DFT results

r2SCAN meta-GGA run on ZrNbSi2Bi2 (P4mm, no. 99) finished: mean density of states in a window of roughly ±0.4 eV centred on E_F = 0.353 states/eV per atom